Formula; System; Theory; Remark; Result
CH on Rh(100); slab cell with a surface area of 1.16 nm²; rev-vdW-DF2; -; "work function (6.9 per nm²) 4.42 eV; mean Bader charge per adsorbate (6.9 per nm²) -0.43 e; work function (7.7 per nm²) 4.33 eV; mean Bader charge per adsorbate (7.7 per nm²) -0.41 e; work function (8.6 per nm²) 4.24 eV; mean Bader charge per adsorbate (8.6 per nm²) -0.39 e"
F adsorbed on clean Au(100), coverage 17.8 nm⁻²; 1.34 nm² slab cell; r²SCAN+rVV10; "a rebuilt layer, which a real surface needn't reach; this method missed its lab check on level shifts"; "work function 7.93 eV; change in work function from the unmodified surface 2.80 eV"
Cl/θ-CuAl2(101) (Al/Cu-terminated), atomic adlayer; slab cell with a surface area of 1.41 nm²; rev-vdW-DF2; -; "work function (0.7 per nm²) 4.71 eV; mean Bader charge per adsorbate (0.7 per nm²) -0.77 e; work function (2.8 per nm²) 4.96 eV; mean Bader charge per adsorbate (2.8 per nm²) -0.75 e; work function (4.3 per nm²) 5.04 eV; mean Bader charge per adsorbate (4.3 per nm²) -0.74 e"
N adsorbed on clean Ir(100), coverage 0.9 nm⁻²; 1.18 nm² slab cell; rev-vdW-DF2//r²SCAN+rVV10; r2SCAN+rVV10 missed its lab check on level shifts; "work function 5.80 eV; change in work function from the unmodified surface 0.00 eV"
H adsorbed on clean Ag(111), coverage 4.6 nm⁻²; 0.86 nm² slab cell; RPBE//r²SCAN+rVV10; r2SCAN+rVV10 missed its lab check on level shifts; "work function 4.42 eV; change in work function from the unmodified surface 0.16 eV"